{"compound": "bare amorphous InGaZnO4 substrate", "system": "surface Zn atom (bonded to 3 O, and to O of the adsorbate; 1.6 Å below the adsorbate-free surface's top heavy atom) beside reacted acetic acid (split into C2H3O2 (on In and Zn) and H (on O)), coverage 0.86 per nm²", "method": "PBEsol ΔSCF on r²SCAN+rVV10 geometries", "remark": "its lab check passed, but had no case like this; one small patch, and a learned potential made the glass; its calibration, in a metal, may not carry over; other products may be lower", "BE(Zn 2p3/2) relative to E_vac of the surface prior to adsorption (single-line experimental calibration) [eV]": 1027.52}